With DFT (r2SCAN), we obtain for H interstitial in amorphous In-Ga-Zn-O (In:Ga:Zn = 2:1:3) (charge 0, with H bonded to Zn at 1.70 Å, In at 2.02 Å, and 2.28 Å from the nearest O) (remark: a learned potential made the glass) a Bader charge on H of -0.22 e.

With DFT (r2SCAN), we obtain for an O vacancy holding one H in amorphous InGaZnO4 of low density (5.53 g/cm³) (charge 0, with H bonded to Ga at 1.73 Å, Zn at 1.78 Å, Zn at 2.24 Å, and 2.66 Å from the nearest O) (remark: a learned potential made the glass) a Bader charge on H of -0.45 e.

With r2SCAN (VASP), we obtain for interstitial H at the (4,1) stacking fault on the (0001) plane of carborundum (P6_3mc) (4H polytype, Zhdanov numbers counted towards the Si face, charge +1) a net Bader charge on H at the most stable site in or next to the fault of -0.1 e, a minimum H–C separation for the most stable site at or adjacent to the fault of 1.114 Å, a hydrogen Bader net charge away from the fault (bulk-like site) of 0.0 e and a shortest H–C bond length far from the fault of 1.114 Å.

With DFT (r2SCAN), we obtain for cleavage through a sheet of interstitial H in the (111) plane of Cu (Fm-3m) (36.17 H per nm² or 2 per primitive cell of the plane, neutral cell, cut between atomic planes 2.06 Å apart, with H in the crystal before cleaving) (remark: the guests by themselves already part the crystal) a Bader charge on H of -0.26 e, a shorter of the 2 distinct H–Cu nearest-neighbour distances of 1.687 Å, a minimum H–Cu separation (largest of its 2 different values) of 1.688 Å and a length increase ΔL perpendicular to the sheet of 2.07 Å.